DFT results

## clean (111) facet of Cu, tricarbonyl(2,3-dimethylbutadiene)ruthenium adsorbed on a full inhibitor layer of ethanol (bound by EtOH → C2H5O* + ½ H2; 4.7 per nm²), 1.48 nm² surface unit cell
optB88-vdW//r²SCAN+rVV10 results
remark: not checked against measurements
molecular adsorption energy (negative if bound): -0.63 eV

## model SiOCH: methylated a-SiO<sub>2</sub>, 2.8 Si-CH<sub>3</sub> nm⁻², 1.4 OH nm⁻², (1-ethyl-1,4-cyclohexadiene)(ethylbenzene)ruthenium adsorbed on a full inhibitor layer of acetic acid (bound by AcOH + OH* → C2H3O2* + H2O; 0.7 per nm²), 1.45 nm² surface unit cell
HSE06-D3(BJ)//r²SCAN+rVV10 results
remark: not checked against measurements; crowded by its periodic images; one patch of a glass that a learned potential made; the slab may have a lower form
molecular adsorption energy (negative if bound): -0.91 eV

## clean (111) facet of Pt, tricarbonyl(trimethylenemethane)ruthenium adsorbed on a full inhibitor layer of bis(dimethylamino)dimethylsilane (bound by SiMe2(NMe2)2 → SiC6H17N2* + ½ H2; 1.2 per nm²), less one molecule per cell,, 1.67 nm² surface unit cell
r²SCAN+rVV10 results
remark: not checked against measurements
molecular adsorption energy (negative if bound): -4.04 eV

## Ru(0001) + (2×2)-O_hcp at θ = 1/4, tricarbonyl(2,3-dimethylbutadiene)ruthenium adsorbed, 1.01 nm² surface unit cell
optB88-vdW//r²SCAN+rVV10 results
remark: not checked against measurements
molecular adsorption energy (negative if bound): -2.82 eV

## clean (110) facet of W, (cyclopentadienyl)tris(dimethylamido)hafnium adsorbed on a full inhibitor layer of pyrrole (bound by pyrrole → C4H4N* + ½ H2; 4.7 per nm²), 1.48 nm² surface unit cell
rev-vdW-DF2//r²SCAN+rVV10 results
remark: not checked against measurements
molecular adsorption energy (negative if bound): -0.93 eV

## amorphous Al2O3 with 7.2 OH per nm², Mo(CO)6 adsorbed on a full inhibitor layer of butylphosphonic acid (bound by BuPO3H2 + OH* → PC4H10O3* + H2O; 5.4 per nm²), 1.11 nm² cell
ωB97M-V//r²SCAN+rVV10 results
remark: not checked against measurements; one patch of a glass that a learned potential made; the reference layer relaxed to a lower form; the slab has a lower form
molecular adsorption energy (negative if bound): -0.52 eV

## amorphous Si<sub>3</sub>N<sub>4</sub> with surface densities of 4.3 NH<sub>2</sub> and 4.3 NH per nm², dicarbonyl(cyclopentadienyl)(ethyl)ruthenium adsorbed on a full inhibitor layer of acetylacetone (enol) (bound by Hacac + NH2* → C5H7O2* + NH3; 3.4 per nm²), less one molecule per cell,, 1.16 nm² surface unit cell
optB88-vdW//r²SCAN+rVV10 results
remark: not checked against measurements; one patch of a glass that a learned potential made; the slab has a lower form
molecular adsorption energy (negative if bound): -1.14 eV

## clean TiN(100) surface, bis(ethylcyclopentadienyl)ruthenium adsorbed on a full inhibitor layer of 1,3-dimethylimidazol-2-ylidene (bound by IMe → C5H7N2* + ½ H2; 3.4 per nm²), 1.78 nm² surface unit cell
r²SCAN+rVV10 results
remark: not checked against measurements; its electronic state is in doubt
molecular adsorption energy (negative if bound): -0.83 eV

## amorphous HfO2 with 6.7 OH per nm², carrying the product of O-H* + RuO4 → O-RuO3(OH)*, H2 adsorbed, 1.19 nm² surface unit cell
rev-vdW-DF2//r²SCAN+rVV10 results
remark: not checked against measurements; one patch of a glass that a learned potential made
molecular adsorption energy (negative if bound): -0.11 eV

## hydroxylated m-ZrO<sub>2</sub>(-111) slab carrying 4.5 bridging OH per nm², bis(ethylcyclopentadienyl)ruthenium adsorbed on a full inhibitor layer of butanethiol (bound by BuSH + OH* → C4H9S* + H2O; 3.0 per nm²), less one molecule per cell,, 1.33 nm² surface unit cell
ωB97M-V//r²SCAN+rVV10 results
remark: not checked against measurements; includes a rearrangement of the surface
molecular adsorption energy (negative if bound): -1.25 eV

## Cu2O(100) with 5.6 bridging OH per nm² (a model of copper's native oxide), (1,3-cyclohexadiene)(p-cymene)ruthenium adsorbed, 1.43 nm² cell
r²SCAN+rVV10 results
remark: not checked against measurements; crowded by its periodic images
molecular adsorption energy (negative if bound): -1.30 eV

## amorphous TiO<sub>2</sub> with 4.1 OH/nm², bis(cyclopentadienyl)dihydridomolybdenum adsorbed, 1.46 nm² surface unit cell
optB88-vdW//r²SCAN+rVV10 results
remark: not checked against measurements; one patch of a glass that a learned potential made
molecular adsorption energy (negative if bound): -1.51 eV

## amorphous Ta<sub>2</sub>O<sub>5</sub> with 4.7 OH/nm², acetylacetone (enol) adsorbed, 1.27 nm² surface unit cell
rev-vdW-DF2//r²SCAN+rVV10 results
remark: not checked against measurements; one patch of a glass that a learned potential made; the slab has a lower form
molecular adsorption energy (negative if bound): -1.17 eV

## clean (110) facet of Mo, Mo(CO)6 adsorbed on a full inhibitor layer of methanethiol (bound by MeSH → CH3S* + ½ H2; 7.8 per nm²), less one molecule per cell,, 1.54 nm² surface unit cell
optB88-vdW//r²SCAN+rVV10 results
remark: not checked against measurements
molecular adsorption energy (negative if bound): -0.61 eV

## clean TiC(100) surface, HfCl4 adsorbed on a full inhibitor layer of butanethiol (bound by BuSH → C4H9S* + H*; 2.5 per nm²), 1.21 nm² surface unit cell
rev-vdW-DF2//r²SCAN+rVV10 results
remark: not checked against measurements
molecular adsorption energy (negative if bound): -2.36 eV

## (3 NH<sub>2</sub> + 1 NH<sub>3</sub>) per 4 top Al atoms on AlN(0001), bis(ethylcyclopentadienyl)ruthenium adsorbed, 1.00 nm² surface unit cell
ωB97M-V//r²SCAN+rVV10 results
remark: not checked against measurements; crowded by its periodic images; the polar slab has an unscreened field
molecular adsorption energy (negative if bound): -0.94 eV